Simulation summary

PbBi (P4/mmm, no. 123) (biaxially strained by -1% in the (110) plane) was studied in DFT (PBE) (remark: doubtful), where its E(ε) − E(0) equals 0.516 meV/atom.
Within MACE-MPA-0 (machine-learned potential), SrPbSn2O6 (Amm2, no. 38) (-1.5% strain applied along the [010] axis) is found to have an E(ε) − E(0) of 1.765 meV/atom and a uniaxial stress (tension positive) of -2.744 GPa.
Within SevenNet-0+D3(BJ) (machine-learned potential), ordered Cd0.5Zn0.5Te (R3m, no. 160) (under biaxial strain of -4.5% in the (0001) plane, other dimensions fixed) is found to have an E(ε) − E(0) of 42.40 meV/atom and a direction-averaged in-plane stress σip (positive for tension) of -5.250 GPa.
HfZrTiSiO8 (P2, no. 3) (under biaxial strain of +2% in the (100) plane, other dimensions fixed) was studied in DFT (LDA), where its E(ε) − E(0) equals 12.47 meV/atom and its direction-averaged in-plane stress σip (positive for tension) equals 8.191 GPa.